With DFT-PBE, we obtain for the L1₁-ordered PtCu(10-10) surface (t_film = 4.7 Å) a work function φ of 5.24 eV.
With PBE+D3(BJ), we obtain for a sheet of TiS2 [#164] (5-layer slab) a work function φ of 5.83 eV.
With DFT-PBE, we obtain for the RuPd2NiGe2(100) surface [#129] (t_film = 3.6 Å) a work function φ of 4.53 eV.
Calculations on the 3C-Ag(111) surface (t_film = 9.4 Å) with PBE+D3 yield a work function φ of 4.52 eV. In the lab, the (111) surface of Ag (Fm-3m) shows a work function of 4.56 eV (fcc, single crystal, (111) face).
With DFT-r2SCAN, we obtain for the B20 NiSi(001) surface (t_film = 4.5 Å) a work function φ of 4.82 eV. When NiSi (Pnma) is measured, the work function is 4.82 eV.
With vdW-DF, we obtain for the TiVO4(010) surface [#65] (t_film = 13.0 Å) a work function φ of 5.47 eV.
With DFT-PBE, we obtain for the (001) surface of RuS2 [Pnnm] (3.6 Å film) a work function φ of 5.33 eV.
With DFT (LDA), we obtain for the VMoN2(11-20) surface [#187] (t_film = 8.5 Å) a work function φ of 4.41 eV.
With DFT-PBE, we obtain for the (100) surface of TaZrN [P4/nmm] (4.6 Å film) a work function φ of 3.55 eV.
With DFT-PBEsol, we obtain for a (001) film of FeB (~8 Å thick, outermost Fe replaced by Co) a work function φ of 5.06 eV.
Calculations on the B20 CoSi(001) surface [#198] (t_film = 11.0 Å) with DFT-PBEsol yield a work function φ of 4.61 eV. Experimentally, CoSi (P213) has a work function of 4.87 eV (polycrystal).
With DFT-PBE, we obtain for the B2 PdAl(110) surface [#221] (t_film = 6.5 Å) a work function φ of 4.71 eV.
With DFT-PBEsol, we obtain for the AlBNSb(11-20) surface [#160] (t_film = 5.1 Å) a work function φ of 4.41 eV.
Calculations on the Pb2SnSe3(11-20) surface [#164] (t_film = 10.7 Å) with RPBE yield a work function φ of 4.08 eV.
Calculations on the TaGeC2(10-10) surface [#186] (t_film = 14.1 Å) with r2SCAN+rVV10 yield a work function φ of 4.78 eV.
With DFT-r2SCAN, we obtain for the ThWB4(010) surface [#65] (t_film = 14.4 Å) a work function φ of 3.07 eV.
Calculations on the L12 Fe3Ge(111) surface (t_film = 6.2 Å) with DFT-PBE yield a work function φ of 4.72 eV.
Calculations on the bcc Nb(111) surface (t_film = 4.8 Å) with rev-vdW-DF2 yield a work function φ of 3.93 eV. Experiment gives it a work function of 4.36 eV (bcc, single crystal, (111) face).
Calculations on a (010) film of AgAl3 (≈12-Å-thick layer, film plane {110} in the underlying cubic frame, outermost Ag exchanged for Cu) with r2SCAN+rVV10 yield a work function φ of 4.22 eV.
With DFT-PBEsol, we obtain for a sheet of HfSTe (remark: doubtful) a work function φ of 4.78 eV.
Calculations on the (11-20) surface of AlB2-type CaGa2 [P6/mmm] (8.6 Å film) with DFT-PBE yield a work function φ of 3.91 eV.
With DFT-r2SCAN, we obtain for a (100) film of CoCu4 (film thickness ~7 Å, {211}-oriented with respect to the parent cubic axes) a work function φ of 4.70 eV.
With DFT (LDA), we obtain for the Mn(001) surface [#225] (t_film = 7.0 Å) (remark: doubtful) a work function φ of 4.94 eV. When Mn (α, I-43m) is measured, the work function is 3.83 eV.
Calculations on the HfZrTiN3(010) surface [#44] (t_film = 4.4 Å) with DFT-PBEsol yield a work function φ of 2.74 eV.